Computed values

| crystal | functional | remark | activation barrier from the adsorbed reactant [eV] |
|---|---|---|---|
| the reaction CH3C(C)CH2* → CH3CC* + CH2* on Al-terminated Al3Ta(110) | rev-vdW-DF2 | this method missed its lab check | 1.23 |